Calculated properties

We ran PBEsol on HSE06 geometries on O on N's site next to Zn on Al's site in wurtzite AlN (P63mc) (charge +1, spin 1/2, about Cs symmetry) and found that its net spin magnetization summed over all Al sites is 0.02 electrons, its net spin magnetization summed over all N sites is 0.91 electrons, its net spin magnetization summed over all O sites is 0.00 electrons and its net spin magnetization summed over all Zn sites is 0.06 electrons. When Pt incorporated on the Ti sublattice in tetragonal strontium titanium oxide (I4/mcm, No. 140) (charge state -1, total spin 1/2, approximate point group C1) is calculated with DD-PBE0 on HSE06 geometries (remark: some of the distortion may be the host's own), the net spin magnetization summed over all O sites is 0.28 electrons, the net spin magnetization summed over all Pt sites is 0.59 electrons, the net spin magnetization summed over all Sr sites is -0.01 electrons and the net spin magnetization summed over all Ti sites is 0.14 electrons. We ran G0W0@ωB97X-D3(BJ)//ωB97X-D3(BJ) on gaseous SiMe2Cl (name: chlorodimethylsilicon) (remark: not checked against measurements) and found that its BE of occupied level 13 (levels counted from the highest, degeneracies grouped) is 25.0 eV. We ran r²SCAN on BP (F-43m) with 6.25% of the P atoms replaced by Ge (2.7×10²¹ cm⁻³) (neutral dopants in a periodic supercell, undoped r2SCAN lattice parameters) (remark: not checked against measurements) and found that its SOC-induced change in E_VBM − E_F (undoped host, rigid-band approximation, same hole concentration) is 0.014 eV.